Calculated properties

With r²SCAN+rVV10, we obtain for orthorhombic Sc4AsS2 in Cmcm, #63 a formation energy of -1.71 eV/atom.
Calculations on trigonal CdBi8Ge7Se20 in P3m1, #156 with r²SCAN+rVV10 yield a formation energy of -0.34 eV/atom.
Calculations on monoclinic Ru3Ba2O8 in C2/m, #12 with r2SCAN yield a formation energy of -1.78 eV/atom.
With r²SCAN+rVV10, we obtain for orthorhombic BiCa4Br5 in Cmmm, #65 a formation energy of -1.96 eV/atom.
Calculations on Bi3InTa4O16 in P2 with r²SCAN+rVV10 yield a formation energy of -2.48 eV/atom.
With OFR2, we obtain for cubic Bi12Ni4Sr in Im-3, #204 a formation energy of -0.12 eV/atom.
With r2SCAN, we obtain for orthorhombic V2TiC in Cmcm, #63 a formation energy of -0.44 eV/atom.
Calculations on orthorhombic Sn5TiO12 in Cmmm, #65 with r2SCAN yield a formation energy of -2.10 eV/atom.